Q: What does HSE give for the N_O–Ca_Y complex in bixbyite O3Y2 (charge +2, spin 1, on the Y site with 6 O at a mean 2.28 Å, about C1 symmetry, nucleus: Y with 5 O at 2.16 to 2.31 Å and 1 N at 2.70 Å, 2.7 Å from the atom with the most spin) (remark: the isotropic part lacks core polarization)?
A: The isotropic HFCC of ⁸⁹Y is -2.67 MHz and the Y-89 axial HFCC b (A∥ = a_iso + 2b) is -1.04 MHz.